Simulation summary

DFT (PBE) predicts that a sheet of InBi2SbTe6 (remark: doubtful) has a valence band maximum below the vacuum level of 5.1 eV. HSE06@PBE predicts that a sheet of beta-InSe (2 monolayers) has a valence band maximum below the vacuum level of 6.0 eV. DFT-LDA predicts that a (110) film of SiO2 (around 12 Å in thickness) has a valence band maximum below the vacuum level of 8.1 eV. DFT (PBEsol) gives a KH(110) slab (Fm-3m) (11.9 Å slab) a valence band maximum below the vacuum level of 3.4 eV. DFT (PBEsol) predicts that the (11-20) surface of CdSnS3 (R-3) (9.9 Å film) has a valence band maximum below the vacuum level of 6.3 eV. DFT (PBE) gives a hexagonal-diamond Ge(10-10) slab (P6_3/mmc) (H-terminated 3.5 Å slab) a valence band maximum below the vacuum level of 4.7 eV. DFT (PBE) gives a MnKCsH6(110) slab (F-43m) (9.0 Å slab) a valence band maximum below the vacuum level of 4.9 eV. rVV10 predicts that a GeSc2Se2Te2(100) slab (Imm2) (8.6 Å slab) has a valence band maximum below the vacuum level of 4.7 eV.